First-principles data

atomic Cl adsorbed on Co/Si-terminated CoSi(100) precovered with 2.6 acac per nm², 1.56 nm² cell, acac: acetylacetonate by rev-vdW-DF2 → shortest Cl-Si distance (adsorbate Cl, surface Si) 2.29 Å, shortest Cl-Co distance (adsorbate Cl, surface Co) 2.42 Å
atomic Cl adsorbed on Si-terminated Mo3Si(110) precovered with 11.8 N per nm², 1.35 nm² cell by rev-vdW-DF2 (remark: the surface itself rearranges; the layer rearranges into a higher form than its reference, and a lower one may exist; the layer has a lower arrangement that the search missed; may include a further rebuilding of the surface) → shortest Cl-Si distance (adsorbate Cl, surface Si) 2.04 Å
atomic Cl adsorbed on Si-terminated PtSi(011) (axes b < a < c) precovered with 10.1 F per nm², 1.58 nm² cell by rev-vdW-DF2 (remark: the surface itself rearranges; the layer rearranges into a higher form than its reference, and a lower one may exist; an adsorbed state may be short-lived; the layer has a lower arrangement that the search missed; may include a further rebuilding of the surface) → shortest Cl-Si distance (adsorbate Cl, surface Si) 2.05 Å